Calculated properties

When a substitutional molybdenum impurity at the tungsten site (site 1 of 2) in W₂Ru₃Ir₃ [#187] (substituted fraction x = 1/6) is calculated with rMS-RPBEl, the near-Fermi-level density of states (DOS, window half-width ≈ 0.4 eV) is 0.547 states/eV per atom. We ran hybrid DFT (HSE06) on Sc substituting for Ti (site 2 of 2) in Ti4SnC2P [P-6m2] (1 in 16) and found that its substitution energy is 0.3 eV. We ran hybrid DFT (HSE06) on Na₂CdSiSe₄ [#121] and found that its computed minimum direct band gap is 3.042 eV and its harmonic mean of the directional hole effective masses is 0.913 m0. When a substitutional silicon impurity at the gallium site in MnGa₂SbO₈ [#65] (substituted fraction x = 1/4) is calculated with r2SCAN+rVV10, the spin polarization ratio near the Fermi energy is 55.33 %, the net spin magnetization integrated over the cell is 5.111 μB and the max. atomic spin moment ms is 2.568 μB. When the (100) surface of CoCuAl [P21/m] (7.7 Å film) is calculated with hybrid DFT (HSE06), the magnetic moment per atom is 0.6 Bohr magnetons per atom. When a (100)-oriented surface of La₂Y₂Ge₂O [#139] (6.8 Å thick film) is calculated with DFT (r2SCAN), the surface energy per unit area is 1.1 J/m^2. We ran r2SCAN+SOC on a (0001)-oriented surface of hafnium digermanide (HfGe₂) [#180] (11.6 Å thick film) (remark: doubtful) and found that its near-Fermi-level density of states (DOS, window half-width ≈ 0.2 eV) is 0.467 states/eV per atom. We ran r2SCAN+SOC on a neutral vacant silicon site in Y₃AuAl₃Si₂ [#157] (27-atom supercell, referenced to the pure elements) (remark: doubtful: it includes the strain energy of another functional's geometry) and found that its ΔEf is 1.9 eV. We ran r2SCAN+SOC on a substitutional chlorine impurity at the sulfur site in Sc₄PSe₂S [#10] (substituted fraction x = 1/4) and found that its near-Fermi-level density of states (DOS, window half-width ≈ 0.4 eV) is 0.471 states/eV per atom. When LaYAg₂O₂ [#74] is calculated with SevenNet-l3i5 (machine-learned potential), the highest zone-center phonon frequency of the computed cell is 532.0 1/cm and the energy of mixing ΔE_mix (reference states: LaAgO and YAgO, both in space group P4/nmm) is 13.41 meV atom⁻¹. We ran DD-PBE0 on TlGaF6 [R-3] and found that its computed widest band gap in the vicinity of the Fermi level is 7.362 eV and its computed HOMO-LUMO gap is 7.362 eV. We ran rVV10 on a substitutional beryllium impurity at the selenium site (site 3 of 3) in hafnium triselenide (HfSe₃) [#11] (substituted fraction x = 1/24) and found that its near-Fermi-level density of states (DOS, window half-width ≈ 0.4 eV) is 0.144 states/eV per atom. When a (100)-oriented surface of Hg₂ZnO₃ [#36] (5.3 Å thick film) is calculated with DFT-PBEsol, the ionisation energy is 5.4 eV. When a (100)-oriented surface of Mg₂PtPd₃ [#65] (6.0 Å thick film) is calculated with hybrid DFT (HSE06) (remark: doubtful: it includes the strain energy of another functional's geometry), the surface energy per unit area is 1.5 J/m^2. We ran DFT (r2SCAN) on a neutral vacant carbon site in Zr₄InC₂S [#187] (32-atom supercell, referenced to the pure elements) and found that its ΔEf is 3.6 eV. We ran DFT (LDA) on Pd₆CuBi [#123] and found that its near-Fermi-level density of states (DOS, window half-width ≈ 0.4 eV) is 0.911 states/eV per atom. When a substitutional sodium impurity at the bismuth site in La₂BiO₂ [#139] (substituted fraction x = 1/5) is calculated with hybrid DFT (HSE06), the near-Fermi-level density of states (DOS, window half-width ≈ 0.4 eV) is 0.165 states/eV per atom. When a neutral vacant iron site in Mn₃FeSi₄ [#146] (periodic cell with 32 atoms) is calculated with PBEsol+DMFT, the maximum long-time d-shell magnetic moment in the paramagnetic phase is 0.935 μB and the highest instantaneous on-site magnetic moment of the d electrons is 2.086 μB. When neutral nitrogen at an interstitial site in Y₃PdAuAgIn₃ [#143] (periodic cell with 27 atoms) is calculated with DFT (r2SCAN), the near-Fermi-level density of states (DOS, window half-width ≈ 0.4 eV) is 0.398 states/eV per atom. We ran r2SCAN+D3(BJ) on a substitutional magnesium impurity at the potassium site in KCdN₃O₆ [#146] (substituted fraction x = 1/4) and found that its net spin magnetization integrated over the cell is 1 μB and its max. atomic spin moment ms is 0.127 μB. We ran vdW-DF2 on a (100)-oriented surface of TiNbGe [#139] (11.2 Å thick film) and found that its near-Fermi-level density of states (DOS, window half-width ≈ 0.2 eV) is 0.974 states/eV per atom. When HfNbCS [P-6m2] is calculated with PET-OMat-S (machine-learned potential), the lowest q = 0 optical phonon frequency ν_opt (minus sign if imaginary) is 78.59 1/cm. When a (112̄0)-oriented surface of ZrAuCu [#187] (8.9 Å thick film) is calculated with hybrid DFT (HSE06), the near-Fermi-level density of states (DOS, window half-width ≈ 0.2 eV) is 0.696 states/eV per atom. We ran DFT (r2SCAN) on neutral fluorine at an interstitial site in BaOsBiO₆ [#149] (periodic cell with 27 atoms) and found that its maximum displacement of a host atom from its unrelaxed position is 0.486 Å. When BaCoF₆ [#166] is calculated with hybrid DFT (HSE06), the E_form is -2.7 eV atom⁻¹. When a (100)-oriented surface of CeRh₂Ge₂ [#139] (4.1 Å thick film) is calculated with DFT (r2SCAN) (remark: doubtful: it includes the strain energy of another functional's geometry), the surface energy per unit area is 1.5 J/m^2. We ran HSE12s on the (100) surface of K2NaScF6 [I4/m] (8.9 Å film) and found that its electron affinity (EA) is 1.5 eV. We ran DFT (r2SCAN) on Zr₅TiBSb₂ [#38] and found that its V/N is 20 A^3/atom. We ran DFT (r2SCAN) on the (100) surface of RuCo2CuAl4 [I4/mmm] (5.9 Å film) and found that its average nearest-neighbour interatomic distance is 2.476 Å, its distance between the top and bottom atomic planes of the slab is 4.112 Å and its smallest interatomic separation is 2.412 Å. When Y₂Pt₂Ga [#127] is calculated with DFT-PBEsol, the near-Fermi-level density of states (DOS, window half-width ≈ 0.4 eV) is 0.651 states/eV per atom. We ran DFT (LDA) on Te substituting for Si in C40 CrSi2 [P6222] (1 in 18) and found that its net spin magnetization integrated over the cell is 1.937 μB and its max. atomic spin moment ms is 0.435 μB. We ran PBEsol+D3(BJ) on a (110)-oriented surface of CsKSiH₆ [#216] (5.7 Å thick film) and found that its ionisation energy is 3.9 eV.